Crystal	Space group	Case	Method	Remark	Result
AuAg(11-20) slab	R-3m	slab thickness = 4.4 Å	PW91	doubtful	D(E) averaged from about 0.2 eV below to about 0.2 eV above E_F 0.293 states/eV per atom
Sn2Sb2SeTe4	Cm	(010) surface, 6.1 Å film	r²SCAN	-	theoretical E_g^dir 0.581 eV
vacancy-ordered double perovskite Rb2TiCl6	Fm-3m	(111) surface, 5.9 Å film	PBE	-	mean nearest-neighbour distance 2.601 Å; separation of the film's two opposite outermost atomic planes 2.736 Å; smallest interatomic separation 2.366 Å
Janus SnSSe	P3m1	sheet, 4 layers	LDA	doubtful	CBM depth below vacuum 6.04 eV
CdZn2O3(010) slab	Imm2	slab thickness = 5.1 Å	PBE	-	mean nearest-neighbour distance 1.944 Å; separation of the film's two opposite outermost atomic planes 3.611 Å; smallest interatomic separation 1.874 Å
γ-Ge3N4	-	-	PBEsol	-	theoretical largest spacing between adjacent energy levels near the Fermi level 2.104 eV; theoretical HOMO-LUMO energy gap ΔE_HL 2.104 eV
PtPdGeSi	P21/m	Bi_Ge, 1/8 substitution	PBE	-	D(E) averaged from about 0.4 eV below to about 0.4 eV above E_F 0.291 states/eV per atom
Nowotny–Juza LiMgAs(110) slab	-	slab thickness = 8.8 Å	r²SCAN	-	mean nearest-neighbour distance 2.603 Å; smallest interatomic separation 2.557 Å